First-principles data

Q: What does optB88-vdW give for WCoGe (P31m)?
A: The density of states within about 0.4 eV of the Fermi level is 1.036 states/eV per atom, the spin polarisation near the Fermi level is -12.61 % and the largest spin moment on one atom is 0.621 μB.

Task: estimate the r²SCAN result for Ti substituting for Ta in Ta2Nb3Ru5 (P2/m) (1 in 6).
Answer: density of states within about 0.4 eV of the Fermi level 0.581 states/eV per atom

Q: What does PBEsol give for Sc_Cu in Pt₇Cu (Fm3̄m, #225) (site fraction 1/4) (remark: doubtful)?
A: The density of states within about 0.4 eV of the Fermi level is 1.073 states/eV per atom.

Task: estimate the EV93 result for Au_In⁰ (site 1 of 2) in AuAg₁₅In₄ (P4/mmm, #123) (40-site supercell).
Answer: density of states within about 0.4 eV of the Fermi level 0.291 states/eV per atom

Q: What does HSEsol give for Ti₂Pt₉Ge (P4/mmm, #123)?
A: The density of states within about 0.4 eV of the Fermi level is 0.265 states/eV per atom.

Q: What does r2SCAN+rVV10 give for Oᵢ⁰ in Pt₃Ni₅ (Cmmm, #65) (32-site supercell)?
A: The density of states within about 0.4 eV of the Fermi level is 0.991 states/eV per atom, the spin polarisation near the Fermi level is -61.71 % and the largest spin moment on one atom is 1.053 μB.

Q: What does HSE06 give for Oᵢ⁰ in ordered InP₀.₈As₀.₂ (C2/m, #12) (30-site supercell)?
A: The density of states within about 0.4 eV of the Fermi level is 0.298 states/eV per atom.

Task: estimate the LDA result for Ag substituting for Pt in Pt2In3 (P-3m1) (8.33% Ag).
Answer: density of states within about 0.4 eV of the Fermi level 0.279 states/eV per atom

Q: What does PBEsol give for Pb_Sn in LaAg₄Sn (F4̄3m, #216) (dopant: Pb, 12.5%)?
A: The density of states within about 0.4 eV of the Fermi level is 0.490 states/eV per atom.

Q: What does LDA give for In_Rh in Ti₂Rh (I4/mmm, #139) (dopant: In, 20%)?
A: The density of states within about 0.4 eV of the Fermi level is 0.743 states/eV per atom.

Q: What does OFR2 give for PtPb₂ (I4/mcm, #140)?
A: The density of states within about 0.4 eV of the Fermi level is 0.494 states/eV per atom.

Q: What does PBEsol give for Co₄Ni₄CuRu₅ (Pm, #6)?
A: The density of states within about 0.4 eV of the Fermi level is 1.385 states/eV per atom, the spin polarisation near the Fermi level is -5.09 %, the largest spin moment on one atom is 1.654 μB and the energy of mixing from Co2Ni2Cu3 and Co2Ni2Ru3 in the R3m structure is 45.71 meV/atom.

Q: What does HSE06 give for V_Cu⁰ in CaY₂Cu (P4/mmm, #123) (32-site supercell)?
A: The density of states within about 0.4 eV of the Fermi level is 0.807 states/eV per atom.

Task: estimate the TM result for N_C (next to 2 Nb and 2 Si) in NbSi₂C₃ (Cm, #8) (site fraction 1/15).
Answer: density of states within about 0.4 eV of the Fermi level 0.342 states/eV per atom

Q: What does LDA give for Liᵢ⁰ in ordered Si₃.₅Ge₁.₅C₂ (P1, #1) (28-site supercell)?
A: The density of states within about 0.4 eV of the Fermi level is 0.136 states/eV per atom.

Task: estimate the r2SCAN+SOC result for V_Cu⁰ in InCuGa₂O₄ (C2/m, #12) (32-site supercell).
Answer: density of states within about 0.4 eV of the Fermi level 0.118 states/eV per atom

Q: What does rev-vdW-DF2 give for Ta_Ru in Ca₂Ru₂O₇ (I4₁/amd, #141) (site fraction 1/8)?
A: The density of states within about 0.4 eV of the Fermi level is 0.594 states/eV per atom.

Q: What does LDA give for Caᵢ⁰ in CaSc₂In₉ (P4/mmm, #123) (24-site supercell)?
A: The density of states within about 0.4 eV of the Fermi level is 0.473 states/eV per atom.

Q: What does PBEsol give for Ti₆CO₂ (Pnnm, #58)?
A: The density of states within about 0.4 eV of the Fermi level is 0.752 states/eV per atom, the shear modulus (Hill average) is 98.14 GPa, the Young's modulus (Hill average) is 250.6 GPa, the Poisson's ratio (Hill average) is 0.277, the longitudinal speed of sound in a polycrystal is 7.939 km/s and the transverse speed of sound in a polycrystal is 4.412 km/s.

Q: What does PBEsol give for HfTaNb₆ (Amm2, #38)?
A: The density of states within about 0.4 eV of the Fermi level is 1.391 states/eV per atom.

Q: What does BLYP give for O substituting for N in TiZrCN (R3m) (1 in 7)?
A: The density of states within about 0.4 eV of the Fermi level is 0.317 states/eV per atom.

Task: estimate the vdW-DF3-opt1 result for Na_Ta⁰ in NaBaTa₂O₆ (Cmmm, #65) (30-site supercell).
Answer: density of states within about 0.4 eV of the Fermi level 0.509 states/eV per atom

Q: What does HSE06 give for Hf_Zr in MgZrAuAg (F4̄3m, #216) (site fraction 1/8)?
A: The density of states within about 0.4 eV of the Fermi level is 0.395 states/eV per atom.

Task: estimate the HSEsol result for Sb substituting for Ge (4-fold site) in BaIrGe3 (I4mm) (1 in 15).
Answer: density of states within about 0.4 eV of the Fermi level 0.295 states/eV per atom

Q: What does AM05 give for Oᵢ⁰ in Mg₁₄NbGa (P6̄m2, #187) (32-site supercell)?
A: The density of states within about 0.4 eV of the Fermi level is 0.438 states/eV per atom.

Q: What does r²SCAN give for As_Se in rock-salt yttrium monoselenide (Fm3̄m, #225) (site fraction 1/27)?
A: The density of states within about 0.4 eV of the Fermi level is 0.441 states/eV per atom.

Q: What does HSE06 give for MgSc2RuC (P4/mmm)?
A: The density of states within about 0.4 eV of the Fermi level is 0.233 states/eV per atom.

Task: estimate the r²SCAN result for Co₃CuAl₂ (P4mm, #99).
Answer: density of states within about 0.4 eV of the Fermi level 0.633 states/eV per atom, spin polarisation near the Fermi level -35.52 % and largest spin moment on one atom 1.682 μB

Q: What does r²SCAN give for O_N (next to 6 Ta) in Ta₂Nb₂CN₃ (P3̄m1, #164) (dopant: O, 8.33%)?
A: The density of states within about 0.4 eV of the Fermi level is 0.328 states/eV per atom.

Task: estimate the r2SCAN+SOC result for La8AsTe4S3 (R-3m).
Answer: density of states within about 0.4 eV of the Fermi level 0.458 states/eV per atom

Q: What does BEEF-vdW give for Zr₃Ni₄Ge₂Si₂ (C2/m, #12)?
A: The density of states within about 0.4 eV of the Fermi level is 0.417 states/eV per atom.

Q: What does HSE06 give for Rh_Pt⁰ in RuRhPtAl₃ (Amm2, #38) (24-site supercell)?
A: The density of states within about 0.4 eV of the Fermi level is 0.160 states/eV per atom.